Calculated properties

| compound | space group | system | theory | remark | result |
|---|---|---|---|---|---|
| a-InZnO (In:Zn = 2:1) | - | O atom (bonded to 4 In; 3.59 Å from the defect) at interstitial H (charge -1; as H on metal; nearest metals Zn at 1.7 Å, In at 2.1 Å, In at 2.2 Å, In at 3.0 Å and In at 3.0 Å) | LAK on r²SCAN geometries | such values missed their lab check; a learned potential made the glass; usually not the lowest form at this charge | C_Q(¹⁷O) -2.59 MHz |
| SiO2-on-Si3N4 structure | - | N dangling bond (backed by two Si) with Se in place of the N (charge +1; spin moment 1 μB; 5.5 Å into the amorphous Si3N4 from the interface; nearest its centre are Se at 0.0 Å, Si at 2.3 Å and Si at 2.3 Å) in a stack | PBEsol on HSE06 geometries | atoms' shifts narrowly missed their lab check; one small model of the interface | initial-state Si 2p XPS shift produced by the defect at a single atomic site 3.1 Å from its center 0.49 eV; defect-induced initial-state N 1s binding-energy shift for one atom 3.2 Å from the defect center (lower-valued of 2 site types at that distance) 0.78 eV; initial-state contribution to the defect-induced N 1s binding-energy shift ΔEB of an individual atom 3.2 Å from the defect center (algebraically higher of 2 distinct shifts at that distance) 1.00 eV; initial-state Si 2p XPS shift produced by the defect at a single atomic site 3.4 Å from its center 0.61 eV; initial-state N 1s XPS shift produced by the defect at a single atomic site 3.5 Å from its center 0.59 eV; defect-induced initial-state Si 2p binding-energy shift for one atom 3.5 Å from the defect center (lower-valued of 2 site types at that distance) 0.50 eV |
| a regular Si atom (as a self-trapping site) near the interface of HfO2/SiO2 on Si(001) (model 2) | - | 2.3 Å into the amorphous SiO2 from interface 3, the second interface of SiO2 with HfO2, at a site bonded to 4 O | HISS | one site in one model; shallow levels aren't counted | stable defect charge state q from VBM to CBM of Si 0.00 e |
| a Ge dangling bond (backed by two Si and one Ge) near the interface of SiO2 on relaxed Si0.5Ge0.5(001) | - | 1.4 Å into the Si0.5Ge0.5 from interface 1, total charge 0, reaction: Ge-H + H2O → Ge-OH + H2 | r²SCAN + transition-state theory with a kT/h prefactor | one path at one site in one model; not checked against measurements | log10 kf (kf in s⁻¹, ZPE-corrected) at 125 °C -4.6; log10 kf (kf in s⁻¹, ZPE-corrected) at 400 °C 2.8; log10(k_reverse [s⁻¹]) at 125 °C, incl. ZPE -1.3; log10(k_reverse [s⁻¹]) at 400 °C, incl. ZPE 4.7 |
| gas-phase dissociative electron attachment e⁻ + Co(EtCp)F → Co(EtCp) + F⁻ | - | - | r²SCAN-D4//ωB97X-D3(BJ) | not checked against measurements | thermochemical threshold at 0 K 2.20 eV |
| Co(0001) at a terrace loading of 10.7 F/nm² | - | etch step *CoF + *F → CoF2(g) (the Co is an adatom, and takes F from the terrace), surface area of 0.84 nm² per cell | r²SCAN+rVV10 | not checked against measurements; no saddle was found | energy barrier from the start of the reaction path 0.00 eV |
| wurtzite AlN(0001) thin-film capacitor with its top and bottom Al(111) electrodes shorted together | - | 8 cation planes thick, fcc Al strained to fit the film, abrupt single-domain model, polarized from bottom to top, with one N vacancy in the outermost layer at the bottom interface, one per 58 Å², neutral cell | PBEsol on r²SCAN+rVV10 geometries | not checked against measurements; an electrode reconstructed | ΔE_vac (ref. N2, 0 K, uncorrected) 3.59 eV |
| non-crystalline In–Ga–Zn oxide with [In]:[Ga]:[Zn] = 1:4:1 | - | Ga atom (bonded to 4 O; to 5 O without the defect; 3.66 Å from the defect) at an O vacancy (charge 0; the missing O was bonded to 3 Ga; nearest metals Ga at 1.4 Å, Ga at 1.7 Å, Ga at 2.0 Å, Ga at 3.3 Å and Ga at 3.7 Å) | LAK on r²SCAN geometries | such values missed their lab check; a learned potential made the glass; includes a lasting rearrangement of the glass | ⁷¹Ga C_Q 15.8 MHz |
| Al(N(CH3)2)2(Me-amd) adsorbed on Al-terminated NiAl(100) | - | Me-amd: N,N'-dimethylacetamidinate | optB88-vdW//rev-vdW-DF2 | the same calculation in rev-vdW-DF2 missed its lab check on binding energies | harmonic Gibbs free energy of adsorption at 10 Pa and 200 °C -2.29 eV; harmonic Gibbs free energy of adsorption at 10 Pa and 300 °C -1.90 eV; harmonic Gibbs free energy of adsorption at 10 Pa and 400 °C -1.51 eV |
| 4H-SiC | P63mc | Ga on Si's site next to O on C's site, 4H polytype, charge 0, spin 1/2, on the hexagonal site of Si and the quasi-cubic site of C, about C1 symmetry, nucleus: Si with 3 C at 1.85 Å, with the most spin | PBEsol on HSE06 geometries | the isotropic part lacks core polarization | ²⁹Si isotropic hyperfine coupling constant -151 MHz; axial component b of the ²⁹Si hyperfine tensor (A∥ = a + 2b) -44.5 MHz |
| corundum (Al2O3) | - | F_O–Hf_Al complex, charge -1, spin 1/2, about C1 symmetry, nucleus: O with 4 Al at 1.86 to 1.98 Å, 3.28 Å from the atom with the most spin | HSE06 | - | site-projected net spin of p character (PAW sphere) 0.005 electrons |
| a-InZnO (In:Zn = 1:5) | - | Zn atom (bonded to 4 O; 3.37 Å from the defect) at an O vacancy (charge +2; the missing O was bonded to 1 In and 2 Zn; nearest metals In at 2.1 Å, Zn at 2.3 Å, Zn at 2.4 Å, Zn at 3.1 Å and Zn at 3.1 Å) | r2SCAN | not checked against measurements; a learned potential made the glass; without the cell's charged background, about 0.2 eV higher per unit of positive charge; with the core hole its sign may differ | initial-state Zn 1s core-level shift (CLS) from the mean Zn binding energy in the defect-free film -0.04 eV; Zn 1s BE shift (initial state only, same atom, defective minus pristine) -0.12 eV |
| monoclinic HfO2 | P21/c | Ti on Hf's site next to interstitial Li, charge -1, spin 1, about C1 symmetry, nucleus: Ti with 7 O at 2.09 to 2.38 Å and 1 Li at 2.31 Å, part of the defect and with the most spin | DD-PBE0 on HSE06 geometries | not checked against measurements; the sign means little, as η is near 1 | CQ(⁴⁷Ti) 23.2 MHz |
| WSi2 | I4/mmm | point defect Sb_Si | optB86b-vdW on r²SCAN geometries | not checked against measurements; may not be converged with the cell's size | defect formation energy of dissolved Sb, chemical potentials fixed by bulk Sb and bulk Si 2.59 eV |
| Pt adatom on Au(111) | - | - | PBEsol | the same calculation in r2SCAN+rVV10 missed its lab check on metal adatoms | Ead, free-atom reference (negative for exothermic adsorption) -4.432 eV |
| GaP (F-43m) with S on 6.25% of the P sites (1.5×10²¹ cm⁻³) | - | periodic array of neutral dopants, at the undoped r2SCAN lattice, no spin-orbit coupling | r2SCAN | not checked against measurements | electron–dopant coupling strength (RMS matrix element × cell volume, Δk = 1.15 Å⁻¹, 0.03 eV from the CB edge) 72 eV Å³ |
| Si(100)-(2×1), with one I on each dimer atom | - | etch step (*Si)2(*SiI)SiI → the surface without it + SiI2(g) (SiI2 leaving, with its neighbour's I), 1.18 nm² cell | transition-state theory on RPBE//r²SCAN+rVV10 | r2SCAN+rVV10 missed its lab check on barriers; for the first to leave a perfect terrace; includes the strain of a crowded layer; the saddle may be that of another motion | log10 of the rate constant for crossing the barrier (in s⁻¹) at 25 °C -36.6; log10 of the rate constant for crossing the barrier (in s⁻¹) at 250 °C -14.6; log10 of the rate constant for crossing the barrier (in s⁻¹) at 600 °C -2.8 |
| In2O3 | Ia-3 | bixbyite structure, shear on (011) along [1-11], other stress components relaxed | r2SCAN | on a k-mesh that may miss the band edges | calculated Eg at 17.5% strain in shear 1.31 eV; calculated Eg at 21% strain in shear 1.23 eV; calculated Eg at 24.5% strain in shear 1.15 eV; calculated Eg at 28% strain in shear 1.08 eV |
| gaseous GaC6H16N in the saturated vapor over solid Ga2(NiPr2)2H4 | - | molecular crystal, SG C2/c, 2 f.u./primitive cell, hypothetical packing modeled on the Al analog | r²SCAN-D4//rev-vdW-DF2 | the same calculation in rev-vdW-DF2 missed its lab check on differences between like compounds; melting and decomposition are ignored; this method overstates metal-organics' vapor pressures, on average over tenfold; a very soft mode may overstate the entropy and pressure | molar fraction at a saturation vapour pressure of 1 Torr 0.0068 |
| H-covered InN(000-1) | - | reaction H* + H* → H2(g) (recombinative desorption) at two neighbouring top atoms (N-H and N-H), H on three top atoms in four, 1.30 nm² cell | HSE06-D3(BJ)//r²SCAN+rVV10 | r2SCAN+rVV10 missed its lab check on barriers; a spin crossing wasn't calculated; its electronic state is in doubt | reverse activation energy from the adsorbed products 0.18 eV |
| monoclinic (P21/c) Hf0.5Zr0.5O2 with Zn on 3.12% of the cation sites and compensating vacancies on 1.56% of the O sites | - | clamped to the polar phase's (111) plane at -2% biaxial strain, in its own lowest orientation, one quasi-random Zr16Hf15ZnO63 cell | r2SCAN | not checked against measurements; the monoclinic phase is strongly distorted | relative energy with respect to the ferroelectric Pca2_1 film -5.3 meV per formula unit |
| an extra Mg atom in amorphous Zn2SiO4 | - | charge 0, mean over cells' lowest sites | DD-PBE0 on r²SCAN geometries | not checked against measurements; a learned potential made the glass; charge or spin leaves the guest in some cells | E_sol vs. isolated Mg atom -3.42 eV |
| RhAl | Pm-3m | Na impurity, rich limits from the elemental reference phases or the onset of spontaneous vacancy formation, neglecting secondary compound phases | r2SCAN | this method missed its lab check; this route is in doubt | equilibrium Ea for Rh-vacancy-assisted diffusion from the ground-state site, Rh-rich 8.68 eV; activation energy for Al-vacancy-mediated diffusion at equilibrium under Rh-rich conditions, referenced to the most stable site 2.34 eV; activation energy for Rh-vacancy-mediated diffusion at equilibrium under Al-rich conditions, referenced to the most stable site 3.43 eV; equilibrium Ea for Al-vacancy-assisted diffusion from the ground-state site, Al-rich 4.22 eV |
| bare InAs(110) surface | - | recoil ejection of As from the surface, one trajectory with 6.863 eV imparted along the outward normal to the topmost atom, As, held to the surface by 3 As-In bonds, 1.57 nm² surface cell at 0 K | r²SCAN molecular dynamics | - | restoring force on the arsenic atom at t = 142.08 fs 0.42 eV/Å; restoring force on the arsenic atom at t = 178.83 fs 0.22 eV/Å |